## Zr4Cd2O (C2/m)
r2SCAN meta-GGA results
V/N: 19.4 A^3/atom

## Pt4Cu3Sn (I4/mmm)
r2SCAN meta-GGA results
crystallographic density Dx: 15.69 g cm⁻³
energy relative to competing phases: -6 meV atom⁻¹
atomisation energy per atom: 4.99 eV atom⁻¹
N(EF): 0.34 per eV per atom

## L21 Ru2TaGa
r2SCAN+rVV10 results
calculated Eg: 0.00 eV

## CeIrSi3 (I4mm), (101) surface plane
r2SCAN meta-GGA results
surface formation energy: 1.50 J/m²

## BaAuGa (P213), (210) surface
r2SCAN meta-GGA results
surface formation energy: 0.78 J/m²

## ScZr2Sb (Cmcm)
r2SCAN meta-GGA results
V/N: 23.5 A^3/atom

## CaCuSn3 (Cmmm), (131) surface plane
r2SCAN meta-GGA results
work function: 3.98 eV

## Ni14Pt2Si16C (P1), no spin
r2SCAN meta-GGA results
V/N: 12.3 A^3/atom

## magnesium dicarbide (MgC2) (P4_2/mnm)
HSE06 hybrid DFT results
calculated lowest direct bandgap: 4.01 eV
crystallographic density Dx: 2.10 g cm⁻³
energy relative to competing phases: 408 meV atom⁻¹
experimental value: density 2.07 g/cm³ (tetragonal)

## FeCoSi2 (P2_1), (10-2) surface plane
r2SCAN meta-GGA results
work function: 4.74 eV

## NaSrMnH6 (F-43m)
r2SCAN meta-GGA results
crystallographic density Dx: 2.81 g cm⁻³
energy relative to competing phases: -15 meV atom⁻¹
atomisation energy per atom: 2.58 eV atom⁻¹

## Li2SnS3 (C2/c)
r2SCAN+rVV10 results
ΔHf: -1.07 eV atom⁻¹

## UHf4N5 (R-3m), (0001) surface
r2SCAN meta-GGA results
surface formation energy: 2.40 J/m²

## Pb15CoTe24 (P1)
r2SCAN+rVV10 results
V/N: 33.7 A^3/atom

## Ca8Zn7SnO16 (Cm)
r2SCANh results
calculated band-gap energy (incl. SOC): 2.13 eV
crystallographic density Dx: 4.85 g cm⁻³
energy relative to competing phases: 116 meV atom⁻¹

## GdMoB4 (Pbam)
r2SCAN meta-GGA results
V/N: 10.7 A^3/atom